First-principles data

PBE gives O substituting for N in HfWN2 [P-6m2] (1 in 18) an electronic DOS in a window of about ±0.4 eV centered on the Fermi energy of 0.242 states/eV per atom.

revPBE predicts that a neutral O interstitial in B6As [R-3m] (56-atom cell, As-rich) (remark: doubtful: it includes the strain energy of another functional's geometry) has an energy of formation of -0.63 eV.

SCAN gives vacancy-ordered double perovskite Rb2TiCl6 (111) [Fm-3m, #225] (film 11.8 angstroms in thickness) (remark: doubtful: it includes the strain energy of another functional's geometry) a surface energy γ of 0.09 J/m2.

PBEsol gives L12 Pt3Zn (111) [Pm-3m, #221] (film 6.7 angstroms in thickness) an electron work function of 5.34 eV.